1. monoclinic SnSi4C5 [#8], Cu_{i}^{0} center, supercell size: 30 atoms: DFT-r2SCAN theoretical largest gap near E_F 1.536 eV, theoretical HOMO-LUMO energy gap ΔE_HL 0.000 eV
2. Ti2O, (10-10) film, about 10 Å thick, with Ge for the outermost Ti: PBEsol+U work function 4.5 eV
3. rock-salt HfN [#225]: DFT-PBE lattice constant a 4.542 angstrom, mass density 13.64 g/cm³, mean nearest-neighbour (NN) spacing 2.271 angstrom, min. internuclear distance 2.271 angstrom [experiment: a = 4.52 Å (fcc), density 13.9 g/cm³ (cubic)]
4. tetragonal BaZnAsF(100) surface [#129], 4.2 Å thick film: DFT (LDA) ionization energy 4.1 eV